Computed values

HISS run on a regular O atom (as a self-trapping site) near the interface of amorphous HfO2 on amorphous SiO2, 4.6 Å into the amorphous HfO2 from interface 2, at a site bonded to 2 Hf (remark: one site in one model; shallow levels aren't counted; the defect moves or rebonds away from this site; a charge that is stable in HSE06 wasn't tried in r2SCAN) finished: stable charge with the Fermi level at the VBM of amorphous HfO2 = 3 e, stable charge with the Fermi level at the CBM of amorphous HfO2 = 0.00 e